| Formula | Space group | Case | Theory | Result |
|---|---|---|---|---|
| Li2Tl2STe3 | C2 | +1% biaxial strain in the (001) plane, other dimensions held | DFT-PBEsol | lowest ω_opt(Γ) (< 0 if imaginary) 37.13 cm⁻¹ |
| SiGe₃N₄O₂ | P1 | - | SevenNet-0 (machine-learned potential) | volume per atom 13.7 Å³/atom |